crystal  symmetry  method  shear modulus [GPa]  Young's modulus [GPa]
Ag4Ru4O13  F-43m, No. 216  r²SCAN  71  183
CeV2O7  Pa-3, No. 205  r2SCAN+U  19  52
Cu6PtO8  C2/m, No. 12  r²SCAN  27  72
Ru5Si4  Pnma  r²SCAN  113  295
Ca3Mo2Si3O12  Ia-3d, No. 230  r2SCAN+U  70  181
NiCu2AgAuAl2  P4/nmm, No. 129  r²SCAN  45  123
CrNb2Mo2O14  Cm, No. 8  r2SCAN+rVV10  48  119
Hf2Ta3C5  C2/m, No. 12  r²SCAN  222  534
bismuth orthosilicate (Bi4Si3O12)  I-43d, No. 220  r²SCAN  56  130
BaLa9As8SeS  Pmmm, No. 47  r2SCAN+rVV10  42  104
Ta2Nb3C4  C2/m, No. 12  r²SCAN  169  417
Ni2Zr25Br48  R3m, No. 160  r2SCAN+rVV10  22  54
Ti4C3N  R-3m, No. 166  LDA  219  526
Ba7(BO3)3(PO4)Te  P6_3mc, No. 186  r²SCAN  28  70
CsRh3O6  Cmcm, No. 63  r²SCAN  22  60
Ta3Os  Pm-3n, No. 223  r²SCAN  118  307